Formula & Symmetry & System & Theory & Remark & Result \\
\hline
sodium tetrachlorozincate(010) surface & No. 62 & terminated by a half layer of Na over Cl, from the bulk band edges & r²SCAN & - & electron affinity 2.18 eV \\
GeNb$_2$Te$_4$ & No. 14 & vacancy on the niobium sublattice, Wyckoff 4e, fractional coordinates (0.14, 0.71, 0.75), defect formation energy minimized over allowed chemical potentials & r2SCAN+rVV10 with HSE06 band edges & further charges may be stable & energy of formation for net charge 0 with the electron chemical potential at the VBM 1.16 eV; energy of formation for net charge -1 with the electron chemical potential at the VBM 1.18 eV; energy of formation for net charge -2 with the electron chemical potential at the VBM 1.51 eV; energy of formation for net charge -3 with the electron chemical potential at the VBM 1.91 eV \\
CaCu5-type LaCu$_5$(10$\bar{1}$1) surface & - & terminated by a half layer of Cu over Cu and LaCu$_2$ & r²SCAN & - & specific surface energy 1.37 J/m2 \\
YAu$_3$(010) surface & No. 59 & terminated by a half layer of Au over a half layer of Au and YAu & r²SCAN & - & E$_{vac}$ − E$_F$ 4.31 eV \\
lithium hexatitanate(20$\bar{1}$) surface & No. 12 & terminated by Li (out of LiO) over O, O (out of LiO) and Ti, from the bulk band edges & r²SCAN & - & valence band maximum below the vacuum level 6.19 eV \\
Be2Si2As3P & C2 & Si vacancy & r2SCAN with HSE06 band edges & further charges may be stable & donor level (1+/0) above E$_v$ 0.62 eV; donor level (1+/0) below E$_c$ 0.98 eV; transition level (0/2−) above E$_v$ 1.42 eV; transition level (0/2−) below E$_c$ 0.19 eV \\
BaHf$_2$O$_5$ & No. 12 & hafnium interstitial & HSE & - & transition level (4+/3+) above E$_v$ 4.12 eV; transition level (4+/3+) below E$_c$ 0.99 eV; triple donor level (3+/2+) above E$_v$ 4.21 eV; triple donor level (3+/2+) below E$_c$ 0.90 eV \\
BiIn2Se4 & P4/nnc & Br on Se's site, in the growth that favours it most & r2SCAN+rVV10 with HSE06 band edges & further charges may be stable & energy of formation for net charge +1 with the electron chemical potential at the VBM -0.59 eV; energy of formation for net charge -1 with the electron chemical potential at the VBM 2.92 eV \\